First-principles data

| crystal | functional | remark | thermochemical threshold E_th(0 K) [eV] |
|---|---|---|---|
| the gas-phase dissociative ionization e⁻ + ZrF3(NH2) → ZrF3 + NH2⁺ + 2 e⁻ | ωB97M-V//ωB97X-D3(BJ) | not checked against measurements | 15.47 |
| electron-induced heterolytic cleavage BCl(OH2) → B(OH2)⁺ + Cl⁻ in the gas phase | B2GP-PLYP-D3(BJ)//ωB97X-D3(BJ) | not checked against measurements | 7.83 |